Simulation summary

Task: estimate the one-shot HSE06 on r²SCAN+rVV10 orbitals and geometries result for an isolated slab with 8 metal-atom layers built from bulk P21/c Hf0.5Zr0.5O2 in the (101) orientation (alternating Hf and Zr planes, 2 H2O adsorbed per 41 Å² cell on each surface) (remark: not checked against measurements; sensitive to the arrangement of H; the k-mesh can miss a band edge).
Answer: electron affinity E_vac − EC (bulk EC, avg. of both faces) 2.40 eV